Simulation summary

compound	space group	case	functional	remark	isotropic ¹⁷⁷Hf hyperfine coupling a [MHz]	axial ¹⁷⁷Hf hyperfine coupling b (A∥ = a + 2b) [MHz]
monoclinic HfO2	-	Ir_Hf, charge -2, spin 1/2, about C1 symmetry, nucleus: Hf with 7 O at 2.05 to 2.27 Å and 1 Ir at 2.85 Å, 2.85 Å from the atom with the most spin	r2SCAN on HSE06 geometries	hardly checked against measurements for such a metal; this charge is never the stable one; the isotropic part lacks core polarization	-4.68	-0.36
ordered Hf0.5Zr0.5O2	Pc, #7	Si_Hf-La_Hf, polar orthorhombic phase, Hf and Zr in alternate (001) planes, charge 0, spin 1/2, about C1 symmetry, nucleus: Hf with 7 O at 2.07 to 2.20 Å, 2.14 Å from the atom with the most spin	HSE	a lower, rearranged state exists; the isotropic part lacks core polarization	-14.2	-0.52
HfSiO4	I4_1/amd, #141	V_O-Y_Hf, charge 0, spin 1/2, about Cs symmetry, nucleus: Hf with 8 O at 2.09 to 2.27 Å, 3.64 Å from the atom with the most spin	r2SCAN on HSE06 geometries	this charge is never the stable one; the isotropic part lacks core polarization	25.2	2.03
m-ZrO2	-	Hf_Zr-Ga_Zr, charge 0, spin 1/2, about C1 symmetry, nucleus: Hf with 7 O at 2.04 to 2.27 Å, part of the defect, 5.76 Å from the atom with the most spin	HSE	a lower, rearranged state exists; the isotropic part lacks core polarization	-0.03	0.01
cubic Y2O3	Ia-3, #206	Hf_Y-Ge_Y, charge -1, spin 1/2, on the Y site with 6 O at a mean 2.28 Å and the Y site with 6 O at a mean 2.28 Å, about C1 symmetry, nucleus: Hf with 6 O at 1.97 to 2.22 Å, part of the defect, 3.86 Å from the atom with the most spin	HSE	the isotropic part lacks core polarization	-0.79	0.06
α-quartz SiO2	-	Hf_Si-Hf_Si, charge +1, spin 1/2, about C1 symmetry, nucleus: Hf with 6 O at 1.90 to 2.84 Å, part of the defect, 2.14 Å from the atom with the most spin	r2SCAN on HSE06 geometries	the isotropic part lacks core polarization	-31.4	-0.30